r2SCAN+SOC predicts that Mg$_3$Cu$_2$Zn$_2$P$_4$ (P$\bar{3}$m1) has an electronic density of states near the Fermi level (within about 0.4 eV) of 0.049 states/eV per atom.
HSE06 hybrid DFT gives Pt-site Ta in L12 CoPt$_3$ (substituted fraction x = 1/24) (remark: doubtful) a total spin moment per cell of 24.07 μ_B.
HSE06 hybrid DFT predicts that the (11$\bar{2}$0) Hf$_2$TiNbN$_4$ surface (R3m) (thickness t = 7.8 Å) has an electronic density of states near the Fermi level (within about 0.2 eV) of 0.347 states/eV per atom.
DFT (PBEsol) gives La$_8$SbAs$_4$S$_3$ (R$\bar{3}$m) an atomic volume of 27.7 A^3/atom.
DFT-LDA gives the (100) tetragonal Heusler Rh$_2$CoSb surface (thickness t = 7.9 Å) (remark: doubtful: it includes the strain energy of another functional's geometry) an E$_{surf}$ of 2.21 J/m2.
HISS gives a thin (110)-oriented layer of PbSbO$_2$I (roughly 11 angstroms thick, using the ordered phase's crystallographic axes, outermost iodine atoms replaced by bromine) a theoretical bandgap energy of 3.65 eV.
HSE06 hybrid DFT predicts that the (100) ordered Rb$_{0.8}$K$_{0.2}$F surface (I4/m) (thickness t = 8.8 Å) has an E$_{surf}$ of 0.24 J/m2.
r2SCAN+SOC predicts that the (11$\bar{2}$0) Ti$_4$RuAlN$_2$ surface (P$\bar{6}$m2) (thickness t = 4.4 Å) (remark: doubtful: it includes the strain energy of another functional's geometry) has an E$_{surf}$ of 2.46 J/m2.
r2SCAN meta-GGA predicts that the (010) ordered Mg$_{0.2}$Cd$_{0.8}$Se surface (Cm) (thickness t = 6.4 Å) has an E$_{surf}$ of 0.43 J/m2.
AM05 gives the (110) ordered InTe$_{0.5}$S$_{0.5}$ surface (Pmn2$_1$) (thickness t = 12.5 Å) (remark: doubtful: it includes the strain energy of another functional's geometry) an E$_{surf}$ of 0.11 J/m2.
DFT (PBEsol) gives a neutral Y antisite on the Ca site (site 1 of 2) in SrCa$_2$YSe$_4$ (P2/m) (relative to the pure elements, supercell of 32 atoms) a formation enthalpy of 0.50 eV.
DFT (PBEsol) gives Ca$_2$Bi$_2$SbPO$_8$ (Cm) an atomic volume of 16.7 A^3/atom.
HSE06 hybrid DFT gives Al-site Sb (site 1 of 2) in D022 niobium trialuminide (substituted fraction x = 1/27) a ΔE$_{sub}$ of 2.28 eV.
MS-PBEl gives the (110) YPt$_2$Ge surface (Pnma) (thickness t = 7.6 Å) (remark: doubtful: it includes the strain energy of another functional's geometry) an E$_{surf}$ of 1.32 J/m2.
DFT (PBEsol) predicts that the (010) Fe$_2$Zr$_3$Si$_4$ surface (C2/m) (thickness t = 7.8 Å) has a net spin moment of 0.24 μB/atom.
r2SCAN+rVV10 predicts that C-site Si in Y$_2$CN$_2$O$_2$ (P6$_3$/mmc) (substituted fraction x = 1/6) has a ΔE$_{sub}$ of 1.84 eV.
r2SCAN meta-GGA predicts that actinium oxychloride (P4/nmm) has a lattice parameter a of 4.257 Å and a c of 7.132 Å. Experiment gives it a = 4.25, c = 7.08 Å (PbFCl type).
HSE06 hybrid DFT gives Cl-site O (2-fold site) in MgTl$_2$Cl$_4$ (C2/m) (dopant: O, 12.5%) a lattice parameter a of 12.96 Å, a cell length b of 3.771 Å, a c of 8.455 Å, an average distance from the impurity site to the 2 nearest atoms of 2.067 Å and a lattice volume change on a per-atom basis of -3.857 %.
DFT (PBEsol) gives Nb-site Ti in NbW$_3$ (P4$_2$/mmc) (substituted fraction x = 1/8) a ΔE$_{sub}$ of -0.14 eV.
rVV10 predicts that a two-dimensional structure of MnGeSe$_4$ (P2/m) (thickness 1 layer) has an E$_{form}$ of -0.18 eV per atom.
r2SCAN+D3(BJ) gives a two-dimensional structure of O3-nickel dioxide (thickness 1 layer) a conduction band minimum below the vacuum level of 6.91 eV.
rVV10 gives S substituting for Cl in SrH4O2Cl2 (C2/c) (1 in 8) a ΔE$_{sub}$ of 3.10 eV.
DFT (PBEsol) gives a neutral Mn-on-W antisite in Mn2FeWO6 (R3) (40-atom cell, from the pure elements) a formation enthalpy of 0.58 eV.
DFT (PBEsol) predicts that Hf$_6$Fe$_5$Ni (C2/m) has an electronic density of states near the Fermi level (within about 0.4 eV) of 0.692 states/eV per atom.